DFT results

| Crystal | Symmetry | Method | Bulk modulus [GPa] | experiment |
|---|---|---|---|---|
| Ag | Fm-3m | DFT-r2SCAN | 104 | bulk modulus 104 GPa (300 K) |